We ran bond-order (force field) on ordered Cd0.5Zn0.5Te (P-4m2) (ε_[100] = -0.5%, uniaxial) and found that its strain energy is 0.129 meV per atom and its uniaxial stress (+ tensile, − compressive) is -0.293 GPa.